Within r2SCAN, orthorhombic NbMoHf$_{2}$O$_{8}$ in C222 is found to have a formation energy of -3.14 eV/atom. Within rMS-RPBEl, orthorhombic BaSrCd$_{2}$Hg$_{2}$ in Imm2 (remark: doubtful: it includes the strain energy of another functional's geometry) is found to have a formation energy of -0.38 eV/atom.